formula & space group & system & theory & closest separation of the Cu atom pair [angstrom] \\
\hline
Ga$_7$CuTe$_9$ & P1 & pair in the middle configuration & DFT-PBEsol & 2.727 \\